ZrNi2Pt in I4/mmm by r2SCAN meta-GGA => volume 14 Å³/atom
Nb3Ba4KS12 in P-1, #2 by r2SCAN+rVV10 => volume 31 Å³/atom